Within PBEsol+DMFT, the Bi_Pb defect in Pb2TiNbO6 in P4/mmm (sublattice concentration 1/8) is found to have a max. long-lived d moment (PM state) of 0.225 μB and a largest instantaneous d-shell magnetic moment of 1.454 μB.

A neutral Pd vacancy (13-fold site) in Hf3TiPd2 in P4mm (24-atom cell) was studied in r2SCAN+SOC, where its electronic DOS in a window of about ±0.4 eV centered on the Fermi energy equals 0.761 states/eV per atom.

Within PBEsol, Mg substituting for Mn in MnCoPd3Ni3 in P4mm (1 in 4) is found to have a unit-cell edge length a of 3.711 Å, a c-axis lattice parameter of 7.240 Å, a mean dopant–neighbour distance over the 12 closest atoms of 2.628 Å and a relative variation of the volume per atom of 0.576 %.

Within v2-sregTM, Sc8SiAs3Te4 in R-3m is found to have an electronic DOS in a window of about ±0.4 eV centered on the Fermi energy of 0.408 states/eV per atom.

Within HSE06, LaY3O6 in Cm is found to have a calculated band gap E_g of 5.51 eV.

Within SevenNet-l3i5 (machine-learned potential), Ta4Mo3 (0001) in R-3m (thickness t = 13.1 Å) is found to have a γ_surf of 2.61 J m⁻².

The (110) surface of WFe2Al in P4/mmm (8.1 Å film) was studied in HSEsol, where its WF equals 4.97 eV.

Co substituting for Cu (site 2 of 5) in Ag4Cu5 in Cm (1 in 20) was studied in PET-OMat-S (machine-learned potential), where its substitution energy equals 0.82 eV.

RhCo in I41/amd was studied in r2SCAN, where its net magnetization equals 1.50 μ_B/atom.

Within N12, Hf2Pt3 (001) in I4/mmm (thickness t = 21.8 Å) (remark: doubtful: it includes the strain energy of another functional's geometry) is found to have a γ_surf of 2.18 J m⁻².

Within HSE12, the As_Ge defect in La2Rh3Ge in R-3m (sublattice concentration 1/4) is found to have an electronic DOS in a window of about ±0.4 eV centered on the Fermi energy of 0.358 states/eV per atom.

The (11-20) surface of CuHfNS in R-3m (3.6 Å film) was studied in HSE12, where its VBM depth below vacuum equals 6.05 eV.